First-principles data

We ran r2SCAN on KTlLa4O4Te3 (P4/mmm) and found that its net magnetization is 0.00 μ_B/atom.